First-principles data

Ge, interstitial Zn (Zn$_{i}$), at the measured lattice, charge +1, spin 1/2, about Td symmetry, nucleus: Ge with 4 Ge at 2.45 to 2.51 Å and 1 Zn at 2.57 Å, 2.57 Å from the atom with the most spin, mean of 4 alike / DD-PBE0 on HSE06 geometries (remark: probably depends on the cell's size; the isotropic part lacks core polarization) / isotropic ⁷³Ge hyperfine constant: -31.2 MHz / ⁷³Ge anisotropic hf coupling A$_{aniso}$ (A∥ = A$_{iso}$ + 2A_aniso): 0.10 MHz
Si, Zn–Li defect pair (Zn$_{Si}$–Li$_{i}$), charge 0, spin 1/2, about C1 symmetry, nucleus: Si with 3 Si at 2.33 to 2.37 Å, 1 Zn at 2.45 Å and 1 Li at 2.65 Å, 3.85 Å from the atom with the most spin / HSE06 (remark: probably depends on the cell's size; the isotropic part lacks core polarization) / isotropic hyperfine interaction with the ²⁹Si nucleus: -39.6 MHz / ²⁹Si dipolar hyperfine coupling T (A∥ = a$_{iso}$ + 2T): -14.2 MHz
GaN, S–F defect pair (S$_{N}$–F$_{i}$), charge 0, Cs symmetry / HSE06 at r2SCAN's lattice / average F–Ga bond length over 2 bonds to the defect F: 1.986 Å
an extra O atom in amorphous Pd80Si20, in one cell, at the most stable site, with nearby atoms Si 1.66, Pd 2.23, Pd 2.27, Pd 2.44 Å away / r²SCAN (remark: a learned potential made the glass) / Bader charge on O: -1.30 e / approximate partial molar volume of oxygen (per atom): 8.1 Å^3 / greatest distance moved by a host atom (one of the palladium atoms): 0.37 Å
amorphous SiO$_2$ with 4.1 × 10¹⁴ F atoms/cm², etch step (*O)3SiF + CF2(g) → (*O)2SiF-CF2-*O (CF2 inserting into the Si-O back bond), at a site with one Si that starts bonded to F at 1.56, O at 1.61, O at 1.62 and O at 1.64 Å, whose 1.62 Å bond breaks, 1.45 nm² cell / rev-vdW-DF2//r2SCAN+rVV10 (remark: not checked against measurements; one patch of a glass that a learned potential made; one site of one small amorphous model; the surface is metastable, as it has a lower form) / initial-state adsorption energy E$_{ad}$ (negative for binding): -0.28 eV / ΔE (separated reactants → product): -1.34 eV
amorphous In-Zn mixed oxide with a molar In-to-Zn ratio of 2:1, In atom (neighbours O at 2.05, 2.11, 2.12, 2.20 and 2.33 Å; nearest metal Zn at 3.03 Å; 2.74 Å from the defect) at interstitial H (charge +1; as a hydroxyl; nearest metals In at 2.6 Å, In at 2.6 Å, In at 2.7 Å, Zn at 2.8 Å and Zn at 2.9 Å) / HSE06 on r2SCAN geometries (remark: such values missed their lab check, which had only other elements; a learned potential made the glass) / QCC C_Q for In-115: 298 MHz / EFG asymmetry parameter η: 0.72
ZnO, Ce-on-Zn substitution (Ce$_{Zn}$), charge +2 / HSE06 / smallest eigenvalue of the on-site force-constant matrix of Ce: 15.9 eV/Å² / middle eigenvalue of the on-site force-constant matrix of Ce: 22.1 eV/Å² / on-site IFC of Ce (stiffest axis): 22.1 eV/Å²
amorphous In-Ga-Zn oxide (In:Ga:Zn = 1:3:6), O atom (bonded to 1 In, 1 Ga and 1 Zn; 2.54 Å from the defect) at interstitial H (charge -1; as H on metal; nearest metals Zn at 1.6 Å, In at 2.2 Å, Zn at 2.6 Å, Ga at 2.7 Å and Ga at 3.1 Å) / r²SCAN (remark: such values missed their lab check; a learned potential made the glass; usually not the lowest form at this charge; includes a lasting rearrangement of the glass) / ¹⁷O quadrupole coupling constant (C_Q): 5.53 MHz / EFG asymmetry parameter η: 0.73
monoclinic HfO2 (P21/c), La on Hf's site next to Ta on Hf's site, charge +1, spin 1/2, about C1 symmetry, nucleus: Hf with 7 O at 2.03 to 2.28 Å, 3.89 Å from the atom with the most spin / HSE06 (remark: the isotropic part lacks core polarization) / ¹⁷⁷Hf A-tensor eigenvalue of smallest magnitude: -0.18 MHz / intermediate-magnitude principal value of the ¹⁷⁷Hf hyperfine tensor: -0.28 MHz / principal component of A(¹⁷⁷Hf) with the largest absolute value: 8.38 MHz
α-quartz GeO2 (P3121), Mg on Ge's site, net spin 4 μB at charge +2 and 3 μB at charge +1, in a metastable form at charge +1 / DD-r2SCAN (remark: it has rearranged away from the named sites; the same atoms are lower as another defect; the spin is unsure; such values missed their lab check) / vertical transition energy for radiative electron capture, initial charge state +2: 4.25 eV / vertical optical transition energy for electron ionization at q = +1: 6.98 eV / vertical PL energy, valence band hole captured by the defect at q = +1: 0.85 eV / vertical photoionization energy for hole emission from charge state +2: 3.57 eV
Al(CH$_3$)$_2$Cl(ad) → Al(CH$_3$)$_2$(ad) + Cl(ad) on Al/Ni-terminated NiAl(110) precovered with CO at 8.5 × 10¹⁴ cm⁻², 0.94 nm² cell / r2SCAN+rVV10//rev-vdW-DF2 (remark: the same calculation in rev-vdW-DF2 missed its lab check on clean surfaces' barriers; the saddle has no imaginary mode on a rigid slab; it binds differently on the clean surface) / coverage-induced shift of the transition-state energy from its clean-surface value, both relative to the gas phase: 0.93 eV
clean (111) facet of bixbyite-structured In$_2$O$_3$, Hf atom (bonded to 4 N, and to O of the surface) of intact adsorbed Hf(NMe2)4, coverage 0.56 per nm² / HSE06 ΔSCF on r2SCAN+rVV10 geometries (remark: its lab check passed, but had no case like this; its calibration, in a metal, may not carry over; less sure for a transition metal in a compound) / Hf 4f7/2 BE (vs. E$_{vac}$ of the adsorbate-free surface, one-point calibration to experiment): 20.93 eV